Computed values

formula	case	method	remark	energy change on moving the solute from a substitutional site in bulk CoSi2 to the segregation site [eV]
Si substituting for Co at the coincidence interface of Si-terminated CoSi2(111) with N-terminated WC-type TaN(0001)	substituting on the most compressed Co site, one antisite atom per 0.86 nm², matched at 7:12 surface cells, rotated by 10.9°, TaN strained by -2.2% and -2.2%	DFT-r2SCAN	not checked against measurements; an idealized interface, with no sites tried inside the TaN; a lower structure may exist; the clean interface may be only metastable	0.09